Simulation summary

A15 V₃Pb (space group Pm-3n, no. 223) was studied in DFT-PBEsol (remark: without LO-TO splitting), where its highest-frequency Γ mode without LO–TO splitting equals 241 cm⁻¹.
intermetallic CuCo (space group Pmma, no. 51) was studied in DFT-HSE06 (remark: doubtful; without LO-TO splitting), where its highest-frequency Γ mode without LO–TO splitting equals 246 cm⁻¹.
Within EAM (force field), intermetallic TiTa₂Mo (space group Fm-3m, no. 225) (remark: without LO-TO splitting) is found to have a highest-frequency Γ mode without LO–TO splitting of 249 cm⁻¹.
Within PET-OMat-S (machine-learned potential), niobium vanadium molybdenum carbide (Nb₃VMoC₅) (space group Cm, no. 8) (remark: without LO-TO splitting) is found to have a highest-frequency Γ mode without LO–TO splitting of 652 cm⁻¹.